First-principles data

Crystal; Symmetry; System; Theory; Remark; Result; experiment
amorphous In-Ga-Zn-O (In:Ga:Zn = 1:3:2); -; "O atom (bonded to 3 Ga and 1 Zn; 3.16 Å from the defect) at an O vacancy (charge +2; the missing O was bonded to 3 Ga; nearest metals Ga at 1.9 Å, Ga at 1.9 Å, Ga at 2.4 Å, Zn at 2.7 Å and Zn at 3.1 Å)"; LAK on r²SCAN geometries; "such values missed their lab check; a learned potential made the glass"; ¹⁷O NMR quadrupolar coupling parameter C_Q 1.24 MHz; -
clean amorphous Al2O3 surface; -; "surface O atom (bonded to H and 2 Al; donating an H bond to F; 0.2 Å below the adsorbate-free surface's top heavy atom) beside reacted HF (split into F (on Al) and H (on O)), at a coverage of 0.90/nm²"; r²SCAN+rVV10; "one small patch, and a learned potential made the glass; other products may be lower"; "r(O-H) 0.98 Å; minimum O–Al bond length 1.81 Å; length of the longest oxygen–aluminum bond 1.87 Å; H···F hydrogen-bond length (as donor) 1.69 Å"; -
bare W(110); -; "trimethylaluminium adsorbed on a full inhibitor layer of aniline (bound by aniline → C6H6N* + ½ H2; 2.0 per nm²), 1.48 nm² cell"; transition-state theory on optB88-vdW//r²SCAN+rVV10; "not checked against measurements; with estimated vibrations"; "Arrhenius E_des for intact molecular desorption at 250 °C 1.13 eV; log10 of the first-order rate constant for molecular desorption in s⁻¹ at 150 °C 5.8; log10 of the first-order rate constant for molecular desorption in s⁻¹ at 250 °C 8.4; log10 of the first-order rate constant for molecular desorption in s⁻¹ at 350 °C 10.1"; -
Au; Fm-3m; Ir on Au's site; r²SCAN + defect scattering theory; spin-orbit coupling would change it; residual resistivity per atomic percent in the dilute limit 3.94 μΩ cm per at.%; -
gas-phase reaction AsMe2(iPr) → AsMe2 + iPr; -; -; ωB97M-V//PBE0-D3(BJ) in PySCF; -; enthalpy of bond dissociation at 298 K 253.5 kJ/mol; -
non-crystalline SiO2 with 4.1 surface OH groups per square nanometer; -; triisobutylaluminium adsorbed, slab cell with a surface area of 1.45 nm²; r²SCAN+rVV10; "not checked against measurements; one patch of a glass that a learned potential made; the slab has a lower form"; molecular E_ads, negative for exothermic adsorption -1.50 eV; -
loss of one Cl from SiCl2OC(CH3)(CHC(CH3)(O))* to form SiClOC(CH3)(CHC(CH3)(O))* and Cl* on mixed Co/Si-terminated CoSi(100); -; -; harmonic transition-state theory on r²SCAN+rVV10//rev-vdW-DF2; "the same calculation in rev-vdW-DF2 missed its lab check on barriers; the slab's lower magnetic state isn't used"; "log10 k_fwd (s⁻¹) at 200 °C 8.8; log10 k_fwd (s⁻¹) at 300 °C 9.5; log10 k_fwd (s⁻¹) at 400 °C 10.0; log10 of the site-normalized backward rate constant in s⁻¹ at unit coverages, 300 °C 11.1"; -
monoclinic HfO2 (P21/c) alloyed with Y and Ta at 12.5% and 12.5% of the metal sites, respectively; -; relaxed lattice parameters and positions (zero stress), one Hf24Y4Ta4O64 SQS, no configurational averaging; DFT-LDA; not checked against measurements; total energy difference with respect to the polar Pca2_1 polymorph -31.2 meV per formula unit; -
wurtzite AlN; P63mc; O on N's site next to a vacancy of N, charge -1, spin 1/2, about Cs symmetry, nucleus: Al with 3 N at 1.92 to 1.93 Å and 1 Al at 2.61 Å, 2.61 Å from the atom with the most spin; PBEsol on HSE06 geometries; the isotropic part lacks core polarization; "isotropic component of the aluminum-27 hyperfine interaction -26.3 MHz; axial hyperfine coupling constant b of ²⁷Al with A∥ = a + 2b 1.94 MHz"; -
bare NiSi(010), in the setting Pnma, whose b is the shortest axis; -; "surface Si atom (bonded to 4 Ni and Si, and to C of the adsorbate; 0.1 Å above the adsorbate-free surface's top heavy atom; one of 2 alike) beside intact adsorbed hexafluorobutadiene, coverage 0.89 per nm²"; r²SCAN ΔSCF on r²SCAN+rVV10 geometries; "its lab check passed, but had no case like this; the thin slab distorts; the surface is metastable, as it has a lower form; at best metastable, as a reacted form is lower"; "Si 2p3/2 core-level binding energy relative to E_F (calibrated against one experimental peak) 99.28 eV; ΔE_B(Si 2p3/2) relative to the substrate line -0.28 eV; Si 2p3/2 BE shift from the substrate line (initial-state part only) -0.38 eV; final-state contribution to the Si 2p3/2 core-level shift relative to the substrate peak 0.10 eV"; -
Cl-doped amorphous In-Ga-O (one Cl_O, In:Ga = 2:1); -; O site originally coordinated by two Ga at 1.85 and 1.87 Å and one In at 2.30 Å; DD-PBE0; "a learned potential made the glass; not checked against measurements; one site in one model; may include the glass's own relaxation; includes a lasting rearrangement of the glass"; transition level (+1/-1) below E_c -0.45 eV; -
gaseous Ni(O)H; -; name: hydridooxonickel; binary-encounter-Bethe (BEB) theory on Hartree-Fock orbitals with an ωB97M-V threshold; "not checked against measurements; Hartree-Fock's electronic state may differ from DFT's; a ground state's spin is unsure"; "12 eV total electron ionisation (EI) cross-section 0.0757 Å²; 15 eV total electron ionisation (EI) cross-section 0.539 Å²; 20 eV total electron ionisation (EI) cross-section 1.44 Å²; 30 eV total electron ionisation (EI) cross-section 2.81 Å²; 50 eV total electron ionisation (EI) cross-section 4.08 Å²; 70 eV total electron ionisation (EI) cross-section 4.50 Å²"; -
one Li atom on free-standing monolayer 1H-TaS2 with O in place of one S of the upper face; -; where it lands from above; rev-vdW-DF2; -; "Bader charge of Li 0.91 e; Hirshfeld spin moment of Li 0.00 μB; spin moment of the whole cell (N↑ − N↓) 0 μB; distance of closest approach between Li and O atoms 1.88 Å; distance of closest approach between Li and S atoms 2.52 Å; distance of closest approach between Li and Ta atoms 3.11 Å"; -
wurtzite GaN with 8.33% Lu on the cation sublattice; -; (0001) film, +3% biaxial strain, one Ga44Lu4N48 SQS; r2SCAN meta-GGA; the same calculation in HSE06 missed its lab check; calculated VBM–CBM gap (counting any defect levels) 1.95 eV; -
Ta2N; P-3m1, #164; -; DFT (PBEsol); -; "lattice parameter along the a axis 3.078 Å; unit cell dimension c 4.824 Å"; a = 3.048, c = 4.918 Å (Mo2C type, pseudohexagonal)
reaction Al(N(CH3)2)(iPr-amd)* → Al(N(CH3)2)* + iPr-amd* on Al/Ni-terminated NiAl(110); -; iPr-amd: N,N'-diisopropylacetamidinate; harmonic transition-state theory on rev-vdW-DF2; "this method missed its lab check on barriers; the saddle has no imaginary mode on a rigid slab; DFT didn't follow the whole path"; "log10 k_fwd (s⁻¹) at 200 °C -1.3; log10 k_fwd (s⁻¹) at 300 °C 1.3; log10 k_fwd (s⁻¹) at 400 °C 3.2; log10 of the site-normalized backward rate constant in s⁻¹ at unit coverages, 300 °C 8.4"; -